Q: What does HSE06 give for Fe6GaMg [P4/mmm] (remark: doubtful: it relaxed to a cell whose proportions differ from the given one's by over 8%)?
A: The calculated energy band gap is 0.00 eV.

Q: What does r²SCAN+D3(BJ) give for InGaAl4Se6 [Cm] (+2.25% shear strain between [010] and [001])?
A: The calculated energy band gap is 1.96 eV.

Task: estimate the B1WC result for Na<sub>2</sub>MnSnSe<sub>4</sub> [I-4, no. 82].
Answer: calculated energy band gap 2.05 eV

Q: What does HSE06 give for lithium tetrachlorogallate [I-4, no. 82]?
A: The calculated energy band gap is 6.42 eV.

Q: What does evGW0@r²SCAN give for Mg<sub>3</sub>Al<sub>2</sub>P<sub>4</sub> [C2/c, no. 15] (at 6 GPa)?
A: The calculated energy band gap is 1.96 eV.

Q: What does LDA give for V<sub>9</sub>O<sub>17</sub> [P-1, no. 2] (+0.75% biaxial strain in the (001) plane) (remark: doubtful: the cells may differ in a second way, such as a distortion that only some of them made, so their differences needn't come from the stated change)?
A: The calculated energy band gap is 0.00 eV.

Q: What does HSE06 give for Sr<sub>2</sub>Mn<sub>3</sub>Sb<sub>2</sub>O<sub>2</sub> [I4/mmm, no. 139] (spins ferromagnetic)?
A: The calculated energy band gap is 0.00 eV.

Task: estimate the HSE06+D3 result for Mo3WSe8 [Cm].
Answer: calculated energy band gap 1.49 eV